DFT results

CsIBr2 (space group P63/mmc)
functional: DFT-LDA
static dielectric constant: 6

NaCl-type ZnSe, +2% (001) biaxial strain
functional: HSE06 hybrid DFT
calculated band gap: 0.0 eV
observed: unstrained ZnSe (cubic, F-43m): band gap 2.67 eV (300 K)

Ta6C5 (space group C2/m, no. 12), +1% (001) biaxial strain
functional: SevenNet-l3i5 (machine-learned potential)
energy relative to the unstrained cell: 2.508 meV/atom
mean in-plane stress, positive in tension: 3.268 GPa

WV2B6 (space group R-3m, no. 166)
functional: r2SCAN meta-GGA
volume: 8 Å³/atom

CaAg2Au3 (space group R3m)
functional: HSE06 hybrid DFT
density of states within about 0.4 eV of the Fermi level: 0.287 states/eV per atom
highest zone-centre vibration of the computed cell: 216.6 cm⁻¹
energy of mixing from CaAu5 and CaAg5 in the F-43m structure: -55.97 meV/atom

ZnAg2SiS2TeSe (space group P1, no. 1)
functional: r2SCAN meta-GGA
mean electron effective mass: 0.17 m_e

Al6GaP4As3 (space group R3m, no. 160), +1% (11-20) biaxial strain
functional: HSE06 hybrid DFT
calculated smallest direct gap: 2.386 eV

zinc-blende ZnS (space group F-43m), -2% uniaxial strain along [001]
functional: r2SCANh
calculated smallest direct gap: 3.342 eV
observed: unstrained ZnS (β, F-43m): band gap 3.54 eV (300 K)